Simulation summary

baddeleyite-type HfO<sub>2</sub>, Fe substitutional on Hf, charge +2, spin 3, about C1 symmetry, nucleus: O with 1 Fe at 2.04 Å and 3 Hf at 2.11 to 2.22 Å, 2.04 Å from the atom with the most spin | DFT-HSE06 (remark: a lower, rearranged state exists) | net p spin on the atom (in its PAW sphere) 0.101 electrons
β-Si<sub>3</sub>N<sub>4</sub>, H interstitial paired with a Ge substitutional on Si, charge 0, spin 1/2, about Cs symmetry, nucleus: N with 3 Si at 1.75 to 1.77 Å, 2.47 Å from the atom with the most spin | DFT-HSE06 (remark: this charge is never the stable one) | net p spin on the atom (in its PAW sphere) 0.052 electrons
α-quartz SiO<sub>2</sub>, P substitutional on Si paired with a C substitutional on O, charge 0, spin 1/2, about C1 symmetry, nucleus: O with 1 P at 1.58 Å and 1 Si at 1.65 Å, 2.64 Å from the atom with the most spin | DFT-HSE06 | net p spin on the atom (in its PAW sphere) 0.022 electrons
monoclinic Ga<sub>2</sub>O<sub>3</sub>, Zn substitutional on Ga, charge 0, spin 1/2, on the Ga site with 4 O at a mean 1.84 Å, about Cs symmetry, nucleus: O with 3 Ga at 1.84 to 1.92 Å, 2.78 Å from the atom with the most spin, mean of 2 alike | DFT-HSE06 | net p spin on the atom (in its PAW sphere) 0.018 electrons
Si2N2O (Cmc21), O on N's site, charge 0, spin 1/2, about C1 symmetry, nucleus: N with 3 Si at 1.73 to 1.74 Å, 2.67 Å from the atom with the most spin | DFT-HSE06 (remark: this charge is never the stable one) | net p spin on the atom (in its PAW sphere) 0.029 electrons
InGaZnO<sub>4</sub> (#10), F interstitial paired with an Al substitutional on Ga, Ga and Zn ordered in rows, charge 0, spin 1/2, about C1 symmetry, nucleus: O with 1 Ga at 1.83 Å, 1 Al at 2.07 Å and 1 Zn at 2.20 Å, with the most spin | DFT-HSE06 | net p spin on the atom (in its PAW sphere) 0.590 electrons
wurtzite AlN (P63mc), As on Al's site, charge -1, spin 1/2, about Cs symmetry, nucleus: N with 3 Al at 1.82 to 1.83 Å, 2.49 Å from the atom with the most spin | DFT-HSE06 (remark: this charge is never the stable one) | net p spin on the atom (in its PAW sphere) 0.136 electrons
α-Al<sub>2</sub>O<sub>3</sub> (#167), missing Al atom paired with a Ge substitutional on Al, charge +1, spin 3/2, about C3 symmetry, nucleus: O with 4 Al at 1.86 to 2.04 Å, 2.28 Å from the atom with the most spin, mean of 3 alike | DFT-HSE06 (remark: a state with opposed spins is lower; the ground state is unsure) | net p spin on the atom (in its PAW sphere) 0.131 electrons
HfZrO4 (Pc), Ge on Hf's site, polar orthorhombic phase, Hf and Zr in alternate (001) planes, charge -1, spin 1/2, about C1 symmetry, nucleus: O with 2 Zr at 2.12 to 2.19 Å, 1 Hf at 2.20 Å and 1 Ge at 2.31 Å, 2.31 Å from the atom with the most spin | DFT-HSE06 (remark: this charge is never the stable one) | net p spin on the atom (in its PAW sphere) 0.065 electrons